PtAu, slab cut parallel to the (110) plane, around 12 Å thick, {100} surface in the parent cubic setting by DFT-PBE => mean density of states in a window of roughly ±0.2 eV centred on EF 0.922 states/eV per atom
AuGe2 (Fm-3m) by DFT-PBEsol => mean density of states in a window of roughly ±0.2 eV centred on EF 0.517 states/eV per atom, ⟨vF⟩ 8.649 10⁵ m/s
Li, slab cut parallel to the (110) plane, around 7 Å in thickness by DFT-PBEsol => mean density of states in a window of roughly ±0.2 eV centred on EF 0.526 states/eV per atom
W, slab cut parallel to the (110) plane, around 11 Å in thickness by RPBE => mean density of states in a window of roughly ±0.2 eV centred on EF 0.686 states/eV per atom
C54-TiSi₂(010) surface, 4.1 Å thick film by DFT (LDA) => mean density of states in a window of roughly ±0.2 eV centred on EF 0.755 states/eV per atom
D019 WIr₃(0001) surface, 8.8 Å thick film by rev-vdW-DF2 => mean density of states in a window of roughly ±0.2 eV centred on EF 0.740 states/eV per atom
NiFe(001) surface (Pmma, No. 51), 12.9 Å thick film by DFT-PBEsol => mean density of states in a window of roughly ±0.2 eV centred on EF 0.802 states/eV per atom, spin polarisation of the electronic states near the Fermi level -53.13 %, largest local magnetic moment (spin contribution) 2.797 μB
B2 CoAl(110) surface, 6.0 Å thick film by DFT-PBE => mean density of states in a window of roughly ±0.2 eV centred on EF 0.849 states/eV per atom
Ag₂Cu₂Al(110) surface (I4mm, No. 107), 4.2 Å thick film by PBE+D4 => mean density of states in a window of roughly ±0.2 eV centred on EF 0.473 states/eV per atom
Pt₂Al₃(101̄0) surface (P3̄m1, No. 164), 7.3 Å thick film by rSCAN => mean density of states in a window of roughly ±0.2 eV centred on EF 0.242 states/eV per atom
Zr₂OsCu (P4/mmm, No. 123) by DFT-PBE => mean density of states in a window of roughly ±0.2 eV centred on EF 0.806 states/eV per atom, ⟨vF⟩ 3.231 10⁵ m/s, Voigt–Reuss–Hill shear modulus 58.29 GPa, Hill Young's modulus EH 155.3 GPa, stiffness matrix element C11 243.7 GPa, stiffness matrix element C12 120.8 GPa
TaNb2HfC3 (R3m), (11-20) surface, 6.3 Å film by DFT-PBE => mean density of states in a window of roughly ±0.2 eV centred on EF 0.540 states/eV per atom
PtCuSn₂(101̄0) surface (P3̄m1, No. 164), 3.5 Å thick film by DFT (LDA) => mean density of states in a window of roughly ±0.2 eV centred on EF 0.437 states/eV per atom
BaAl₄(100) surface (I4/mmm, No. 139), 11.3 Å thick film by DFT-r2SCAN => mean density of states in a window of roughly ±0.2 eV centred on EF 0.381 states/eV per atom
WGeSi(100) surface (P4/nmm, No. 129), 11.4 Å thick film by DFT-PBE => mean density of states in a window of roughly ±0.2 eV centred on EF 0.521 states/eV per atom
TaWGe₂Si₂(010) surface (Amm2, No. 38), 9.3 Å thick film by DFT-PBEsol => mean density of states in a window of roughly ±0.2 eV centred on EF 0.575 states/eV per atom